Calculated properties

Task: estimate the PBEsol result for HgSiO3 (space group R-3c).
Answer: mean electron mass 0.26 m_e

Task: estimate the LDA result for PbSb2O6-type CaSb2O6 (space group P-31m).
Answer: mean electron mass 0.37 m_e

Q: What does LDA give for Be2Zn3SSe4 (space group Imm2)?
A: The mean electron mass is 0.16 m_e.

Task: estimate the HSE06 result for MgCN2 (space group I-42d).
Answer: mean electron mass 0.72 m_e

Task: estimate the rVV10 result for MnAs2F12 (space group P-1).
Answer: mean electron mass 0.86 m_e

Task: estimate the HSEsol result for BaSr3SeTe3 (space group Amm2) (remark: doubtful).
Answer: mean electron mass 0.36 m_e

Q: What does r2SCAN give for Cs2PdH2 (space group Pnnm) (remark: doubtful)?
A: The mean electron mass is 0.95 m_e.

Q: What does vdW-DF give for Zn5Se3Te2 (space group R3m)?
A: The mean electron mass is 0.09 m_e.

Task: estimate the r²SCAN-L result for Cs2KInBr4 (space group I4/mmm).
Answer: mean electron mass 0.61 m_e

Q: What does r2SCAN give for Si3CN4 (space group Pm)?
A: The mean electron mass is 0.53 m_e.

Task: estimate the PBEsol result for MgCdPbHgSe4 (space group I-4) (remark: doubtful).
Answer: mean electron mass 0.61 m_e

Task: estimate the LDA result for CdBiS2Cl (space group C2/m).
Answer: mean electron mass 0.32 m_e

Q: What does BLYP+D3 give for ordered Na0.75Li0.25N3 (space group C2/m)?
A: The mean electron mass is 1.12 m_e.

Task: estimate the PBEsol result for BaScAgSe3 (space group P2_1/m).
Answer: mean electron mass 0.49 m_e

Q: What does LAK give for Sr2SnP2 (space group Cmc2_1) (remark: doubtful)?
A: The mean electron mass is 2.35 m_e.

Task: estimate the r2SCAN result for ordered CaPb2Se1.5S1.5 (space group Pmmm).
Answer: mean electron mass 0.29 m_e

Task: estimate the HISS result for a 2D slab of Pb2CdO2I2 (space group C2/m) (1 layer).
Answer: mean electron mass 0.40 m_e

Task: estimate the rVV10 result for MgSn5Te6 (space group C2/m) (remark: doubtful: the gap is so narrow that the bands may be inverted).
Answer: mean electron mass 0.21 m_e

Task: estimate the HSE06 result for SrCrMn2F8 (space group Cmmm) (remark: not the ground state).
Answer: mean electron mass 0.55 m_e

Q: What does TPSS give for InAl5As6 (space group Pm) (remark: doubtful)?
A: The mean electron mass is 0.32 m_e.

Q: What does r²SCAN-L give for ordered Ga0.2Al0.8As0.4Sb0.6 (space group I-4m2) (remark: doubtful)?
A: The mean electron mass is 0.21 m_e.

Task: estimate the rev-vdW-DF2 result for a sheet of Sb2SeTe2 (space group C2/m) (1 layer).
Answer: mean electron mass 0.11 m_e

Q: What does HSE06 give for RbAgF2 (space group R-3m)?
A: The mean electron mass is 0.97 m_e.

Q: What does HSE06 give for SrPdTe (space group I4_1md)?
A: The mean electron mass is 0.76 m_e.